Simulation summary

crystal & case & method & remark & result \\
\hline
Cu diffusion along the coincidence interface of Ru(0001) with Si-terminated 3C-SiC(111) & lattices matched 4:3 by surface cells, in-plane rotation 30°, SiC lattice strained to fit by 1.4% and 1.4% & RPBE & the same calculation in r2SCAN missed its lab check; an idealized interface; metastable, as the host can rebuild around the defect & Q = E_f + Em along [2-1-10] (E_f = 0 if no defect must form) 3.19 eV; Q = E_f + Em along [01-10] (E_f = 0 if no defect must form) 3.19 eV; activation energy in the easiest direction minus the bulk value -1.24 eV; Ea,gb(min) − Ea,bulk + ΔE_seg -1.93 eV \\
SiO2 on InGaZnO4 (both amorphous) & added O atom (bonded to 2 Ga at 1.91 to 1.92 Å, 1 In at 2.10 Å and 1 Zn at 2.11 Å; 4.4 Å into the amorphous InGaZnO4 from the interface) at interstitial O (charge -2; 4.4 Å into the amorphous InGaZnO4 from the interface) in a stack & PBEsol ΔSCF on HSE06 geometries & atoms' shifts narrowly missed their lab check; one small model of the interface; atoms move off their sites; not converged with the cell's size & oxygen 1s binding energy minus its average over the interior of the amorphous InGaZnO4 lacking the defect -0.55 eV; oxygen 1s chemical shift excluding final-state screening, referred to the average photoemission line inside the amorphous InGaZnO4 film without the defect -0.76 eV \\